With r²SCAN, we obtain for Y₂Mn₃FeGe₄ (C222) a net magnetization of 0.93 μB per atom.
With PBEsol, we obtain for CoNiCu (P4/nmm) a ΔEf of 0.01 eV per atom.
With PBEsol, we obtain for the (100) surface of RbSrCl3 (Pnma) (7.9 Å film) a CBM depth below vacuum of 2.10 eV.
With LDA, we obtain for a neutral interstitial H atom (Hᵢ) in TiTaRuAl₅ (P4/mmm) (supercell of 32 atoms) an electronic density of states near the Fermi level (within about 0.4 eV) of 0.614 states/eV per atom.
Calculations on a neutral vacant Te site (VTe) (site 7 of 7) in MgCd₅ZnTe₇ (R3m) (supercell of 42 atoms) with optPBE-vdW yield a theoretical width of the largest electronic gap close to EF of 0.779 eV and a theoretical E_LUMO − E_HOMO of 0.779 eV.
Calculations on TaW₅Mo (Fmm2) with r2SCAN+SOC yield an electronic density of states near the Fermi level (within about 0.4 eV) of 0.405 states/eV per atom.
Calculations on a neutral vacant Ti site (VTi) in YTi₂Rh₂ (I4/mmm) (supercell of 25 atoms) with GAM yield an electronic density of states near the Fermi level (within about 0.4 eV) of 0.978 states/eV per atom.
With HSE06, we obtain for a neutral Mg vacancy in Mg8SiGe3 (Pm-3m) (24-atom cell) a theoretical width of the largest electronic gap close to EF of 0.489 eV and a theoretical E_LUMO − E_HOMO of 0.000 eV.
With HSE06, we obtain for the (001) surface of Zr5Se4 (I4/m) (3.6 Å film) an ionization potential (IP) of 3.63 eV.
Calculations on InGa₂Al₃P₆ (C2) with r²SCAN yield an effective mass of electrons of 0.39 m₀.
With r2SCAN+SOC, we obtain for Ru₉Zn₇Sb₈ (Fm3̄m) a ΔEf of -0.22 eV per atom.
Calculations on Hf₃S₂Se₂Te₂ (C2) with PET-MAD-S 1.6+D3(BJ) (machine-learned potential) yield a lowest Γ-point phonon frequency excluding acoustic modes (imaginary reported as negative) of 60.12 cm⁻¹.
With optB88-vdW, we obtain for Fe8NiGa3 (P-1) (middle pair) an electronic density of states near the Fermi level (within about 0.4 eV) of 0.767 states/eV per atom, a spin polarization around the Fermi energy of -36.34 %, a total magnetic moment per cell of 36.82 μ_B and a largest local spin magnetic moment μ_spin of 2.460 μ_B.
Calculations on the (010) surface of Fr4RbBr5 (Immm) (14.5 Å film) with HSE06 yield a CBM depth below vacuum of 1.40 eV.
Calculations on a thin (001)-oriented layer of Au₆Ag₅In (t_film ≈ 12 Å, surface ∥ parent {110}_tet, Cu replacing the outermost Au) with PBEsol yield a vacuum work function of 4.29 eV.
With PBEsol, we obtain for MoPdSe₄ (P2₁/c) a ΔEf of -0.32 eV per atom.
Calculations on an I-on-S substitution (IS) in Ag₂CuSbS₄ (I4̄2m) (site fraction 1/16) with r²SCAN yield a lattice parameter a of 5.466 Å, a lattice parameter c of 12.25 Å, an avg. dopant–NN distance (4 neighbors) of 2.915 Å and an atomic volume change ΔΩ/Ω0 of 2.188 %.
With PBEsol, we obtain for ZnGa₂PoTe₃ (Cm) a ΔEf of -0.27 eV per atom.
With r2SCAN+SOC, we obtain for a neutral Ge-on-P antisite in tetragonal GeP (I4mm) (32-atom cell) an electronic density of states near the Fermi level (within about 0.4 eV) of 0.236 states/eV per atom.
With rVV10, we obtain for Zr₂Sn₃Se₁₀ (C2/m) a B0 of 33 GPa.
With PBEsol, we obtain for Cs substituting for Fr in Fr2HCl (R-3m) (1 in 14) a theoretical width of the largest electronic gap close to EF of 2.639 eV and a theoretical E_LUMO − E_HOMO of 2.639 eV.
Calculations on a Cr-on-Nb substitution (CrNb) in ZrNbTe₄ (P3̄m1) (site fraction 1/4) with HSE06 yield an electronic density of states near the Fermi level (within about 0.4 eV) of 0.237 states/eV per atom, a spin polarization around the Fermi energy of 23.80 %, a total magnetic moment per cell of 4.948 μ_B and a largest local spin magnetic moment μ_spin of 3.470 μ_B.
Calculations on rhombohedral calcium uranate with r²SCAN (remark: doubtful) yield a harmonic average of the effective mass of holes over crystal directions of 1.752 m₀.
With SevenNet-l3i5 (machine-learned potential), we obtain for MoCr₃Rh₄ (I4/mmm) (remark: not the ground state) an atomic volume of 13.6 Å³ per atom.